Simulation summary

DD-RSH-CAM run on anatase (TiO2), Ba_Ti finished: distance from the Ba atom to its nearest neighbour, O (charge 0) = 2.34 Å, displacement of the Ba atom from the lattice site (charge 0) = 0.88 Å, distance from the Ba atom to its nearest neighbour, O (charge -2) = 2.29 Å, displacement of the Ba atom from the lattice site (charge -2) = 0.35 Å
r²SCAN run on zinc indium gallium oxide (ZnInGaO4) (#160), Ba_Zn finished: distance from the Ba atom to its nearest neighbour, O (charge +1) = 2.30 Å, displacement of the Ba atom from the lattice site (charge +1) = 0.38 Å, distance from the Ba atom to its nearest neighbour, O (charge 0) = 2.34 Å, displacement of the Ba atom from the lattice site (charge 0) = 0.39 Å
DD-RSH-CAM run on β-Ga2O3 (C2/m), Ba on Ga's site, on the 4i site with 4 O neighbours at a mean 1.85 Å (remark: this charge state isn't settled) finished: distance from the Ba atom to its nearest neighbour, O (charge +3) = 2.47 Å, displacement of the Ba atom from the lattice site (charge +3) = 1.17 Å
r²SCAN run on C-type Y2O3, Ba_Y, substitutional site 8a, coordination number 6 with O ligands, mean bond length at the site 2.28 Å finished: distance from the Ba atom to its nearest neighbour, O (charge 0) = 2.55 Å, displacement of the Ba atom from the lattice site (charge 0) = 0.06 Å
r²SCAN run on monoclinic HfO2, Ba_Hf (remark: this charge state isn't settled) finished: distance from the Ba atom to its nearest neighbour, O (charge +4) = 2.38 Å, displacement of the Ba atom from the lattice site (charge +4) = 0.63 Å, distance from the Ba atom to its nearest neighbour, O (charge +2) = 2.40 Å, displacement of the Ba atom from the lattice site (charge +2) = 0.88 Å, distance from the Ba atom to its nearest neighbour, O (charge 0) = 2.35 Å, displacement of the Ba atom from the lattice site (charge 0) = 0.36 Å
r²SCAN run on lead zirconium oxide (PbZrO3) (#55), Ba_Pb, Wyckoff letter h, multiplicity 4, 8-fold coordinated by O, mean bond length 2.73 Å (remark: this charge state isn't settled) finished: distance from the Ba atom to its nearest neighbour, O (charge +1) = 2.65 Å, displacement of the Ba atom from the lattice site (charge +1) = 0.27 Å
r²SCAN run on cuprite (Cu2O), Ba_Cu finished: distance from the Ba atom to its nearest neighbour, O (charge +1) = 2.48 Å, displacement of the Ba atom from the lattice site (charge +1) = 0.66 Å